According to HSE06, Cu2MgSiSe4 (Pmn21) has a calculated min. direct gap of 2.11 eV and a bandgap calculated with spin–orbit coupling (SOC) of 2.08 eV. According to r2SCAN+rVV10, Lu2FeC4 (Ibam) has a cell volume per atom of 12 Å3/atom.